Hf₃IrAu₂Al₃ (space group P6̄2m), at 12 GPa
functional: LAK
density of electronic states g(E) within roughly 0.2 eV on either side of the Fermi level: 0.390 states/eV per atom

VCoGe (space group Pnma)
functional: r2SCAN meta-GGA
a-axis length: 6.022 Å
b lattice parameter: 3.633 Å
lattice parameter c: 6.902 Å
ρ_calc: 8.029 g/cm³
mean distance to the closest neighbouring atom: 2.375 Å
shortest Ge–neighbor distance in the first coordination shell: 2.295 Å

TiMnAg₆ (space group P4/mmm)
functional: MACE-MPA-0 (machine-learned potential)
formation energy per atom: 0.2 eV atom⁻¹

Sr₃NiN₂O (space group P4/mmm)
functional: r2SCAN meta-GGA
remark: not the ground state
ρ_calc: 4.827 g/cm³
mean distance to the closest neighbouring atom: 2.215 Å
a-axis length: 3.779 Å
lattice parameter c: 8.807 Å
average distance from the Sr site to the atoms in its nearest-neighbour shell: 2.654 Å